With HSE06 on r2SCAN+rVV10 geometries, we obtain for Co-doped antipolar orthorhombic Pbca HfO2 with 6.25% Co on the cation sites and 3.12% charge-compensating O vacancies on the O sites (no applied stress, one SQS realization with cell contents Hf30Co2O62) (remark: not checked against measurements) a highest occupied energy level vs. that of the polar Pca2_1 polymorph, aligned on the anions of -0.12 eV and a conduction band edge relative to that of the polar Pca21 phase, with levels aligned at the anions of -0.07 eV. Calculations on a Zn atom (bonded to 4 O; 3.23 Å from the defect) at an O vacancy (charge 0; the missing O was bonded to 1 In, 1 Ga and 2 Zn; nearest metals Ga at 1.8 Å, In at 2.3 Å, Zn at 2.5 Å, Zn at 2.5 Å and Zn at 3.2 Å) in InGaZnO4 (amorphous) with LAK on r2SCAN geometries (remark: such values missed their lab check; a learned potential made the glass) yield a ⁶⁷Zn quadrupole coupling constant (C_Q) of -16.8 MHz. Calculations on layered hexagonal (held flat) GaN with B on 4.17% of the cation sites (clamped to the wurtzite phase's (0001) plane at 0% biaxial strain, one quasi-random Ga46B2N48 cell) with HSE06 on r2SCAN+rVV10 geometries (remark: not checked against measurements) yield a total energy difference with respect to the wurtzite-phase film of 532.6 meV per formula unit. Calculations on an O atom (bonded to 2 In and 2 Ga at 1.91 to 2.19 Å) in a-InGaO (In:Ga = 2:1) (undefected host, quenched structure no. 1) with r2SCAN with semicore states (remark: such values missed their lab check; a learned potential made the glass) yield a ¹⁷O quadrupolar coupling constant C_Q of 3.29 MHz. With r2SCAN on r2SCAN+rVV10 geometries, we obtain for the 180° polarization domain wall on (21-30) in wurtzite-structure Al0.546Sc0.454N (kinked IDB*, kink spacing 2½ cells, migrating by kink motion, single random configuration of 216 sites) (remark: not checked against measurements) a γ_DW of 196 mJ/m². Calculations on carbon replacing silicon complexed with a native oxygen interstitial in alpha-quartz SiO2 (ground-state configuration in each charge state) with hybrid DFT (HSE06) (remark: the supercell may bias an open shell's anisotropy; it may have changed its form; not checked against measurements) yield a CTL (+1/0) referenced to the valence band edge, +2% in-plane biaxial strain on (001) of 1.791 eV. With harmonic transition-state theory on r2SCAN+rVV10//rev-vdW-DF2, we obtain for *WCl5 + *SiCl3 → *WCl4 + *SiCl4 on Si-terminated tetragonal-phase WSi2(112) (remark: the same calculation in rev-vdW-DF2 missed its lab check on barriers; the saddle is mainly another motion than the bond's breaking; a reactant or product has no intact minimum; further bonds break past the saddle) a log₁₀(k_1/s⁻¹), forward step, per site with θ = 1 for each adsorbed reactant, T = 200 °C of -3.1, a log₁₀(k_1/s⁻¹), forward step, per site with θ = 1 for each adsorbed reactant, T = 300 °C of -0.6 and a log₁₀(k_1/s⁻¹), forward step, per site with θ = 1 for each adsorbed reactant, T = 400 °C of 1.1. Calculations on L21 ScCu2In with DFT (r2SCAN) (remark: not checked against measurements) yield a product of bulk resistivity and electron mean free path, ρ₀λ, for constant mean free path of 13.5 ×10⁻¹⁶ Ω m². Calculations on the aqueous reaction H2O2 + H12Si6 (SMILES [SiH2]1[SiH2][SiH2][SiH2][SiH2][SiH2]1) → H2O + H12OSi6 (SMILES O1[SiH2][SiH2][SiH2][SiH2][SiH2][SiH2]1) (1 molar in pure water, molecules treated as undissociated, explicit solvent omitted) with PBE0-D3(BJ)/SMD//B3LYP-D4 (remark: checked against only a few measurements) yield a free energy of reaction ΔG_r (T = 25 °C) of -450.8 kJ/mol. With scalar-relativistic r2SCAN, we obtain for the He + Sr system (two neutral atoms in free space) (lowest electronic state found, positive when Sr carries the partial positive charge) an electric dipole moment at an internuclear distance of 3.5 Å of -0.83 D and an electric dipole moment at an internuclear distance of 3.75 Å of -0.59 D. Calculations on the etch step (*Si)2(*SiCl)SiCl + NH3(g) → (*Si)2(*SiCl)Si(NH2) + HCl(g) (NH3 replacing Cl) on Si(100)(2×1) with two Cl atoms per dimer (one on each Si) (1.18 nm² supercell) with RPBE//r2SCAN+rVV10 (remark: not checked against measurements) yield an energy of adsorption before reaction (negative = favourable) of 0.47 eV, a reaction energy from separated reactants to separated products of 0.40 eV, an energy of the adsorbed products relative to the separated reactants of 0.48 eV and a desorption energy E_des of the volatile product of -0.08 eV. Calculations on the reaction Si-O + HF → Si-F + H-O of one molecule with one Si-O bond in amorphous phase of Hf2Si2O5N2 (mean value for 3 representative bonds) with PBE0-D3(BJ) on r2SCAN+rVV10 geometries (remark: the same calculation in r2SCAN+rVV10 missed its lab check on reaction energies; a learned potential made the glass; the search is unsure in glasses with a metal; many such bonds gave no path; at some sites the attacked bond doesn't fully break) yield an energy of reaction from the separated gas molecule and glass, negative when energetically favored of -0.06 eV. With r2SCAN+rVV10, we obtain for Ru adatom on free-standing N-doped monovacancy graphene, with the 3 atoms around the C vacancy replaced by N (remark: this method missed its lab check) a binding strength at the deepest site, measured from the isolated atom (positive if bound) of 4.80 eV, a transition-state energy for penetration relative to the free atom of -1.62 eV, an energy at the most stable site relative to bulk Ru of 1.87 eV, a transition-state energy for passing through the sheet, relative to bulk Ru of 5.05 eV, a relative energy of the deepest site (zero: adatom on pristine sheet) of -3.36 eV and a relative energy of the pass-through transition state (zero: adatom on pristine sheet) of -0.18 eV. With DFT-PBEsol, we obtain for rs-MgO (16-f.u. supercell, 4 Mg replaced with Be) (one quasi-random cell, (111) film clamped to the lattice of VN, space group P1, pseudocubic axes a ≤ b ≤ c) (remark: the same calculation in r2SCAN+rVV10 missed its lab check; for one orientation of the dopants; r2SCAN+rVV10 missed a lab check of how strain shifts anatase's soft mode) an a-axis soft-mode frequency of 409 1/cm, a frequency of the b-polarised soft phonon of 409 1/cm, a soft-mode frequency (E ∥ c) of 420 1/cm, a Δε_soft/ε_ion along a of 0.07, a soft-mode dielectric strength normalised to the sum over all polar phonons (E ∥ b) of 0.13 and a c-axis soft-mode contribution normalized to the c-axis ionic dielectric constant of 0.13. With harmonic transition-state theory on r2SCAN+rVV10//rev-vdW-DF2, we obtain for MoO2(NH)Br*-to-MoO2(HBr)N* conversion on Mo/N-terminated beta-Mo2N(001) (remark: the same calculation in rev-vdW-DF2 missed its lab check on barriers; the program warned about an electronic state; a reactant or product has no intact minimum) a log10 of the forward rate constant in s⁻¹ at 200 °C of -12.5, a log10 of the forward rate constant in s⁻¹ at 300 °C of -7.9 and a log10 of the forward rate constant in s⁻¹ at 400 °C of -4.7. With harmonic transition-state theory on r2SCAN+rVV10//rev-vdW-DF2, we obtain for the reaction PH* → H* + P* on Si-terminated Mo3Si(110) (remark: the same calculation in rev-vdW-DF2 missed its lab check on barriers) a log10 of the forward rate constant in s⁻¹ at 200 °C of 11.3, a log10 of the forward rate constant in s⁻¹ at 300 °C of 11.7, a log10 of the forward rate constant in s⁻¹ at 400 °C of 11.9 and a log10 k_b (s⁻¹ per site, unit coverages) at 300 °C of 10.3. With LAK on r2SCAN geometries, we obtain for a Ga atom (bonded to 5 O; 3.74 Å from the defect) at interstitial H (charge -1; as H on metal; nearest metals Zn at 1.5 Å, In at 2.0 Å, In at 3.3 Å, Zn at 3.6 Å and In at 3.7 Å) in amorphous In-Ga-Zn oxide (In:Ga:Zn = 1:1:2) (remark: such values missed their lab check; a learned potential made the glass; usually not the lowest form at this charge; includes a lasting rearrangement of the glass) a NQCC C_Q for Ga-71 of -21.0 MHz. With hybrid DFT (HSE06), we obtain for ruthenium in an interstitial position in 2H-WSe2 (remark: a lower state may be missing; this method missed its lab check on levels) a ZPL of the conduction-band-to-defect transition (initial charge state +1) of 0.89 eV, a reorganization energy for electron capture by the q = +1 defect of 0.11 eV, a mean phonon energy ħω for electron capture at q = +1 of 24 meV, a lower limit of the Huang-Rhys parameter for electron capture at q = +1 of 4.4, a classical barrier height E_b for radiationless electron capture at defect charge +1 of 1.41 eV and an emission peak energy for radiative electron capture in charge state +1 of 0.78 eV. With r2SCAN+rVV10, we obtain for HfCl4 adsorbed on a full inhibitor layer of 1,3-dimethylimidazol-2-ylidene (bound by IMe → C5H7N2* + ½ H2; 3.4 per nm²) on clean W(110) (1.48 nm² surface unit cell) a shortest hafnium–carbon distance, from the molecule to an inhibitor of 2.53 Å, a vertical distance of the precursor's Hf above the undisturbed layer's highest heavy atom of 1.1 Å and a Q_Bader(adsorbate) of -0.23 e. With r2SCAN+rVV10, we obtain for the reaction Si(nBu)(OH)3 → Si(nBu)(OH)2* + OH* (Si(nBu)(OH)3 = butyltrihydroxysilane) on clean Ru(0001) (1.01 nm² surface unit cell) (remark: this method missed its lab check on barriers) an activation barrier from the adsorbed state of 0.29 eV and a TS energy relative to separated reactants of -1.40 eV. Calculations on an O atom (bonded to 3 In and 1 Zn; 3.96 Å from the defect) at an O vacancy holding two H (charge +2; as one H on metal and a hydroxyl; the missing O was bonded to 2 In, 1 Ga and 1 Zn; nearest metals In at 1.6 Å, Ga at 2.4 Å, In at 2.5 Å, Zn at 2.8 Å and In at 3.7 Å) in amorphous In-Ga-Zn-O (In:Ga:Zn = 4:1:1) with LAK on r2SCAN geometries (remark: such values missed their lab check; a learned potential made the glass) yield a ¹⁷O quadrupolar coupling constant C_Q of 1.37 MHz. Calculations on substitutional P at the Zr site 1.1 Å below the Si-terminated ZrSi2(021) surface (axes c < a < b, P relaxes off the site) with RPBE on rescaled rev-vdW-DF2 geometries (remark: the same calculation in rev-vdW-DF2 missed its lab check on pure metals; a whole plane shifted sideways, so it may depend on the slab's size; metastable, as a structure with a displaced host atom lies lower) yield a substitution energy E_sub with PH3 gas minus 3/2 H2 as the P reservoir and solid Zr as the Zr reservoir of 3.31 eV. With DFT (r2SCAN), we obtain for δ-Ni5Ga3 (cell chosen so that a < b) (remark: not checked against measurements) a contribution of open sheets to the total Fermi surface area of 98 % and a closed electron pocket share of the Fermi surface area of 1 %. With PBEsol + Boltzmann transport with a constant relaxation time, we obtain for Zr5Sn3P (space group P6_3/mcm) (r2SCAN lattice parameters and atomic positions) (remark: the same calculation in r2SCAN missed its lab check on Hall coefficients for a constant mean free path; a component's sign depends on the scattering that is assumed) an ordinary R_H (B ∥ a, B → 0, 295 K) of 6.42 ×10⁻¹⁰ m³/C, an ordinary Hall resistivity per unit field ρ_H/B at 295 K for weak B along c (negative for electron-like conduction) of -2.65 ×10⁻¹⁰ m³/C and an ordinary Hall coefficient R_0 in the weak-field limit at 295 K, averaged over directions (negative for electron-like carriers) of 3.39 ×10⁻¹⁰ m³/C.